Simulation summary

According to DFT-r2SCAN, an As-for-S substitution (next to 1 Hf) in Ba2HfOS3 (Immm) (1/15 substitution) has a net magnetic moment of the simulation cell (spin only) of 1 Bohr magnetons and a maximum spin magnetic moment on a single atom of 0.516 Bohr magnetons.
According to DFT-HSE06, Mg2SiO4 (001) (Fddd) (13.5 Å slab) has a calculated minimum direct energy gap of 5.133 eV. In experiments on bulk Mg2SiO4 (forsterite, Pnma), the band gap is 8.4 eV (single crystal).